- hydroxylated α-cristobalite SiO₂(101) (single silanols, 4.9 OH/nm²), C atom (in a molecule with no bond to the surface; bonded to 3 H and Si; one of 3 alike) of intact adsorbed SiMe3(OEt), coverage 0.61 per nm²: PBEsol ΔSCF on r2SCAN+rVV10 geometries (remark: its lab check passed, but had no case like this) C 1s binding energy (referenced to the vacuum level of the adsorbate-free surface, calibrated to one measured line) 289.70 eV